Computed values

formula; symmetry; system; functional; remark; defect formation enthalpy ΔH_f [eV]
ordered In0.5GaAl0.5O3; Cm, no. 8; neutral O vacancy (V_{O}) (next to 2 Ga), 30-atom cell, chemical potentials of the pure elements; GGA-PBE; doubtful: it includes the strain energy of another functional's geometry; 3.36
Ge5Si; P2_1, no. 4; neutral Ge vacancy (V_{Ge}) (site 2 of 4), 24-atom cell, Ge-rich growth conditions; MS2; doubtful: it includes the strain energy of another functional's geometry; 3.08
In7P2As5; R3m, no. 160; neutral In vacancy (V_{In}) (site 2 of 7), 42-atom cell, chemical potentials of the pure elements; GGA-PBEsol; doubtful; 3.36
Y2Sc2Si3; P-6m2, no. 187; neutral Si interstitial (Si_{i}), 28-atom cell, chemical potentials of the pure elements; GGA-PBEsol; -; -1.19
Ga2AlN3; Imm2, no. 44; neutral N vacancy (V_{N}) (next to 2 Al and 2 Ga), 30-atom cell, chemical potentials of the pure elements; GGA-PBEsol; -; 4.73
phenacite-type Ge3N4; -; neutral N interstitial (N_{i}), 28-atom cell, N-rich growth conditions; GGA-PBE; doubtful: it includes the strain energy of another functional's geometry; 3.87
stishovite (SiO2); -; neutral Si vacancy (V_{Si}), 24-atom cell, Si-rich growth conditions; PBEsol+D3(BJ); doubtful: it includes the strain energy of another functional's geometry; 14.28
ordered AlP0.375As0.625; Cm, no. 8; neutral As vacancy (V_{As}) (site 1 of 5), 32-atom cell, chemical potentials of the pure elements; PBE+D3(BJ); doubtful: it includes the strain energy of another functional's geometry; 4.10